Computed values

YZrZn10 in Pmmm | r²SCAN | mean imaginary part of the interband dielectric function from 800 to 2500 nm 30
HfNiZn in #189 | r²SCAN | mean imaginary part of the interband dielectric function from 800 to 2500 nm 35